First-principles data

(10-10) β-molybdenum disilicide surface in P6222, hexagonal, outermost layer half a plane of Mo, subsurface 2 Si | r²SCAN | vacuum work function: 4.0 eV [observed: MoSi2 (I4/mmm): work function = 4.73 eV]
ScFeB4 in Pbam, (010) surface, ending in B over B and Sc | r²SCAN | vacuum work function: 4.7 eV
NiCu in P63/mmc, (0001) surface, ending in Ni over Cu | r²SCAN | vacuum work function: 5.2 eV
Mo2CrB2 in P4/mbm, (100) surface, ending in B over Mo | r²SCAN | vacuum work function: 4.4 eV
TiTaGe2Sb2 in P4mm, (001) surface, ending in Sb over Ta | r²SCAN | vacuum work function: 5.0 eV
(001) monoclinic AlGa3Sr3 surface in C2/m, monoclinic, outermost layer Sr, subsurface Al | r²SCAN | vacuum work function: 2.5 eV
(101) orthorhombic Ca3Ga4 surface in Immm, orthorhombic, outermost layer Ca, subsurface Ga | r²SCAN | vacuum work function: 2.9 eV
(31-1) monoclinic Al2Ca6O surface in C2/m, monoclinic, outermost layer Ca, subsurface Ca and Ca | r²SCAN | vacuum work function: 2.4 eV
(20-1) monoclinic Te4Ti3 surface in C2/m, monoclinic, outermost layer Te, subsurface Te and Ti | r2SCAN+rVV10 | vacuum work function: 4.4 eV
(010) orthorhombic AuIn4PdSr2 surface in Amm2, orthorhombic, outermost layer AuIn4PdSr2, subsurface AuIn4PdSr2 | r²SCAN | vacuum work function: 3.6 eV
Nb2InC MAX phase in P63/mmc, (10-11) surface, ending in half a plane of C over In | r²SCAN | vacuum work function: 4.2 eV
(100) cubic AgCu4U surface in F-43m, cubic, outermost layer half a plane of Ag, subsurface 2 Cu | r²SCAN | vacuum work function: 4.3 eV
(001) orthorhombic Mn3Sn2 surface in Pnma, orthorhombic, outermost layer Sn, subsurface 2 Mn | r²SCAN | vacuum work function: 4.2 eV
(100) cubic NTaTi3 surface in Pm-3m, cubic, outermost layer Ti2N, subsurface TiTa | r²SCAN | vacuum work function: 3.5 eV
(001) tetragonal MgSn3Sr2Zn4 surface in P-4m2, tetragonal, outermost layer half a plane of Sr, subsurface Zn | r²SCAN | vacuum work function: 2.4 eV
Ti2Ge3Si in Pmma, (010) surface, ending in TiGe2 over TiGeSi | r²SCAN | vacuum work function: 4.4 eV
(110) cubic Cr3Ge surface in Pm-3n, cubic, outermost layer half a plane of Cr, subsurface Cr and Cr | r²SCAN | vacuum work function: 4.3 eV
(10-11) trigonal BaGe2LaZn2 surface in P-3m1, trigonal, outermost layer half a plane of La, subsurface Zn | r²SCAN | vacuum work function: 2.8 eV
(101) tetragonal Ba6Bi3O2 surface in I4/mmm, tetragonal, outermost layer Ba, subsurface O | r2SCAN+rVV10 | vacuum work function: 2.7 eV
TmAl2 in Fd-3m, (100) surface, ending in half a plane of Al over Tm | r²SCAN | vacuum work function: 3.7 eV
(0001) hexagonal Co3SiTi2 surface in P63/mmc, hexagonal, outermost layer 3 Co, subsurface Ti | r²SCAN | vacuum work function: 5.0 eV
(100) monoclinic Ga3RhY2 surface in Cm, monoclinic, outermost layer half a plane of Y, subsurface Ga | r²SCAN | vacuum work function: 3.8 eV
(010) orthorhombic GePd3Y4 surface in Pmm2, orthorhombic, outermost layer Y2PdGe, subsurface Y2Pd2 | r²SCAN | vacuum work function: 3.4 eV
ZrNb2C3 in Immm, (103) surface, ending in ZrNb2C3 over ZrNb2C3 | r²SCAN | vacuum work function: 3.4 eV
(0001) trigonal CuNb2S4 surface in P3m1, trigonal, outermost layer S, subsurface Nb and S | r2SCAN+rVV10 | vacuum work function: 6.0 eV
(121) tetragonal FePt4 surface in I4/m, tetragonal, outermost layer FePt4, subsurface FePt4 | r²SCAN | vacuum work function: 5.4 eV
(0001) hexagonal Fe6Ge6Sc surface in P6/mmm, hexagonal, outermost layer Ge, subsurface 3 Fe | r²SCAN | vacuum work function: 5.0 eV
(111) MgS4Yb2 thiospinel surface, outermost layer half a plane of Yb, subsurface Mg | r²SCAN | vacuum work function: 4.9 eV
(001) orthorhombic Sb3Zr5 surface in Pnma, orthorhombic, outermost layer half a plane of Sb, subsurface Zr | r²SCAN | vacuum work function: 3.8 eV
Mo2Cr3C2 in C2/m, (001) surface, ending in half a plane of Cr over Mo | r²SCAN | vacuum work function: 4.4 eV
La2Pt3CuSi4 in P-4m2, (001) surface, ending in half a plane of La over Pt | r²SCAN | vacuum work function: 2.2 eV
(130) orthorhombic Ga3LaSr surface in Cmcm, orthorhombic, outermost layer Ga, subsurface Ga and Sr | r²SCAN | vacuum work function: 3.2 eV